First-principles data

Compound  Space group  System  Functional  Remark  Result
Mg2 N4 Si1 Sn1  I-4  -4.5% biaxial strain in the (001) plane, other dimensions held  MACE-MPA-0+D3(BJ) (machine-learned potential)  -  E_strained − E_unstrained 51.83 meV per atom; average in-plane normal stress (+ tensile, − compressive) -16.62 GPa
Ag2 Cl6 Sn1  R-3  -3% biaxial strain in the (0001) plane, other dimensions held  rev-vdW-DF2  -  E_strained − E_unstrained 10.71 meV per atom; average in-plane normal stress (+ tensile, − compressive) -2.236 GPa
Ag2 Au1 Pt1  R-3m  -1.2% uniaxial strain along [0001]  PET-MAD-S 1.6 (machine-learned potential)  -  E_strained − E_unstrained 1.163 meV per atom; axial stress under uniaxial loading (tensile positive) -1.723 GPa
Cd1 Hg1 S1 Te1  R3m  +2% biaxial strain in the (0001) plane  rev-vdW-DF2  -  E_strained − E_unstrained 5.260 meV per atom; average in-plane normal stress (+ tensile, − compressive) 1.289 GPa
Hf1 Se8 Ti2 Zr1  -  ultrathin sheet, -0.5% uniaxial strain in its plane, at right angles to a shortest lattice vector  PET-OMAD-S (machine-learned potential)  -  E_strained − E_unstrained 0.152 meV per atom; in-plane uniaxial stress (+ tensile, − compressive) -0.281 N/m
Ba2 Bi1 Li2 Sb1  Imma  +2% biaxial strain in the (001) plane  r²SCAN  -  E_strained − E_unstrained 4.174 meV per atom; average in-plane normal stress (+ tensile, − compressive) 1.128 GPa
Al2 As3 Ga2 P1  P3m1  +2% uniaxial strain along [0001]  GFN1-xTB (tight binding)  -  E_strained − E_unstrained 3.080 meV per atom; axial stress under uniaxial loading (tensile positive) 2.162 GPa
As2 Ba1 Sb1  C2/m  +4.5% shear strain between [010] and [100]  PET-OMAD-S (machine-learned potential)  -  E_strained − E_unstrained 4.898 meV per atom; shear stress 1.209 GPa
ordered In0.5Ga0.5As  P3m1  +2.4% biaxial strain in the (10-10) plane, other dimensions held  GFN1-xTB (tight binding)  -  E_strained − E_unstrained 11.76 meV per atom; average in-plane normal stress (+ tensile, − compressive) 2.938 GPa
Hf1 In1 Pd2  P4/mmm  +0.8% biaxial strain in the (001) plane  MACE-MPA-0 (machine-learned potential)  -  E_strained − E_unstrained 1.199 meV per atom; average in-plane normal stress (+ tensile, − compressive) 1.297 GPa
ordered Ga0.2Al0.8N  I-4  +3% uniaxial strain along [110]  PET-OMat-S (machine-learned potential)  -  E_strained − E_unstrained 7.888 meV per atom; axial stress under uniaxial loading (tensile positive) 7.794 GPa
As5 Ga3 In5 Sb3  R3m  +2.4% biaxial strain in the (0001) plane, other dimensions held  r²SCAN  -  E_strained − E_unstrained 12.97 meV per atom; average in-plane normal stress (+ tensile, − compressive) 2.780 GPa
Ta1 W5  P4/mmm  +2% biaxial strain in the (001) plane  PET-OMAD-S (machine-learned potential)  -  E_strained − E_unstrained 15.80 meV per atom; average in-plane normal stress (+ tensile, − compressive) 7.866 GPa
B3 Zr2  Cmcm  -1% uniaxial strain along [001]  PET-OMAD-S (machine-learned potential)  -  E_strained − E_unstrained 1.591 meV per atom; axial stress under uniaxial loading (tensile positive) -4.442 GPa
AgCuAu3Sn3  P3m1  +3% biaxial strain in the (10-10) plane, other dimensions held  PBEsol  doubtful  E_strained − E_unstrained 21.23 meV per atom
potassium gold(III) chloride  P21/c  +2.4% uniaxial strain along [010]  PBEsol  -  E_strained − E_unstrained 0.341 meV per atom; axial stress under uniaxial loading (tensile positive) 0.219 GPa
Se3 Te2  Cc  +3.6% biaxial strain in the (001) plane  rev-vdW-DF2  doubtful  E_strained − E_unstrained 2.422 meV per atom
cubic SrTiO3  Pm-3m  +4.5% shear strain between [001] and [110]  PET-OMAD-S+D3(BJ) (machine-learned potential)  -  E_strained − E_unstrained 8.449 meV per atom; shear stress 5.207 GPa
Mg2V2O7  P-1  +1.5% biaxial strain in the (001) plane  PET-OMAD-S (machine-learned potential)  -  E_strained − E_unstrained 2.681 meV per atom; average in-plane normal stress (+ tensile, − compressive) 2.317 GPa
Hg4 S1 Se2 Te1  R3m  +1.5% biaxial strain in the (10-10) plane, other dimensions held  Stillinger-Weber (force field)  -  E_strained − E_unstrained 4.542 meV per atom; average in-plane normal stress (+ tensile, − compressive) 1.658 GPa
Cu2 Nb1 O6 V1  R3  -1.5% uniaxial strain along [0001]  SevenNet-l3i5+D3(BJ) (machine-learned potential)  -  E_strained − E_unstrained 0.875 meV per atom; axial stress under uniaxial loading (tensile positive) -1.749 GPa
Mo1 S2 Se2 Te2 W2  P3m1  +1.5% biaxial strain in the (0001) plane  rev-vdW-DF2  -  E_strained − E_unstrained 6.118 meV per atom; average in-plane normal stress (+ tensile, − compressive) 3.023 GPa
wolframite-type nickel(II) molybdate  P2/c  -1% biaxial strain in the (001) plane  SevenNet-l3i5 (machine-learned potential)  -  E_strained − E_unstrained 1.387 meV per atom; average in-plane normal stress (+ tensile, − compressive) -2.005 GPa
Nb1 O8 Ti2 V1  P2/m  +0.5% biaxial strain in the (001) plane  MACE-MPA-0 (machine-learned potential)  -  E_strained − E_unstrained 0.444 meV per atom; average in-plane normal stress (+ tensile, − compressive) 1.244 GPa
O11 Sr1 Ta4  P6322  +2% uniaxial strain along [1-100], other dimensions held  MACE-MPA-0 (machine-learned potential)  -  E_strained − E_unstrained 3.398 meV per atom; axial stress under uniaxial loading (tensile positive) 3.938 GPa
Ru6 Ti5  Immm  -2% biaxial strain in the (100) plane  PET-OMAD-S (machine-learned potential)  -  E_strained − E_unstrained 12.92 meV per atom; average in-plane normal stress (+ tensile, − compressive) -7.346 GPa
Ag2 Se1 Te2  C2/m  -4.5% biaxial strain in the (001) plane, other dimensions held  PBEsol  doubtful  E_strained − E_unstrained 44.91 meV per atom
SiTe2  Pa-3  +1.6% uniaxial strain along [111]  PET-OMAD-S (machine-learned potential)  -  E_strained − E_unstrained 0.372 meV per atom; axial stress under uniaxial loading (tensile positive) 0.265 GPa
Al10 Ta1 Ti1  R-3  -1.5% biaxial strain in the (11-20) plane, other dimensions held  MACE-MPA-0 (machine-learned potential)  -  E_strained − E_unstrained 6.985 meV per atom; average in-plane normal stress (+ tensile, − compressive) -4.967 GPa
Al1 Fe4 Si2 V1  R3m  -1.6% uniaxial strain along [0001]  CHGNet 0.3.0 (machine-learned potential)  -  E_strained − E_unstrained 1.807 meV per atom; axial stress under uniaxial loading (tensile positive) -3.257 GPa
chalcopyrite copper aluminum telluride  -  -1.5% biaxial strain in the (001) plane  PET-OMAD-S (machine-learned potential)  -  E_strained − E_unstrained 2.233 meV per atom; average in-plane normal stress (+ tensile, − compressive) -0.925 GPa
CaF2-type platinum dialuminide  -  +1% uniaxial strain along [111]  EAM (force field)  -  E_strained − E_unstrained -0.398 meV per atom; axial stress under uniaxial loading (tensile positive) -0.802 GPa